tetragonal Zn8Mn [I4/mmm]; DFT-r2SCAN; largest local moment 3.65 μB; magnetization 0.00 T; magnitude of the spin polarisation of the Fermi-level density of states 0.00 %; magnetic energy difference ΔE = E_other − EFM (lowest-energy other order) -16 meV per magnetic atom
beta-USi2; DFT-r2SCAN; B0 104 GPa